First-principles data

tetragonal BiZr2O2 (space group I4/mmm) by r²SCAN => ε′(633 nm) 6.6, ε_2 at 633 nm 9.0
TaNi3Pd2 (space group Cmmm) by r²SCAN => ε′(633 nm) -4.2, ε_2 at 633 nm 30
hexagonal LaNi6As4 (space group P-6m2) by r²SCAN => ε′(633 nm) 2.6, ε_2 at 633 nm 16
rhombohedral Ca2Pt3Sb (space group R-3m) by r²SCAN => ε′(633 nm) -8.1, ε_2 at 633 nm 11
cubic TiVMo2 (space group F-43m) by r²SCAN => ε′(633 nm) 1.7, ε_2 at 633 nm 27
tetragonal MgCo2NiC (space group P4/mmm) by r²SCAN => ε′(633 nm) -3.9, ε_2 at 633 nm 20
tetragonal Sr2Au4GaSi3 (space group P-4m2) by r²SCAN => ε′(633 nm) -3.4, ε_2 at 633 nm 13
rhombohedral Zr4P3S (space group R-3m) by r²SCAN => ε′(633 nm) -6.0, ε_2 at 633 nm 11